Calculated properties

[GW (G0W0@PBE)] indium aluminum nitride (InAl2N3) (space group P3m1), keeping the GaAl2N3 lattice: calculated band gap = 2.69 eV